Calculations on a sheet of Sn2GeSSe5 (Cm) (3 layers) with r2SCAN+D3(BJ) yield a calculated band gap of 0.66 eV.

With DFT (PBE), we obtain for a (100) slab of α-ZrSi (Pnma) (10.5-Å-thick slab) a calculated band gap of 0.00 eV. Measurements on bulk ZrSi (B27, Pnma) find a band gap of 0 eV (metallic, no gap).

With HSE06@PBE, we obtain for β-Y<sub>2</sub>Si<sub>2</sub>O<sub>7</sub> a calculated band gap of 6.58 eV.

Calculations on SnHfSi<sub>2</sub>O<sub>8</sub> (I-4m2) with HSEsol yield a calculated band gap of 4.21 eV.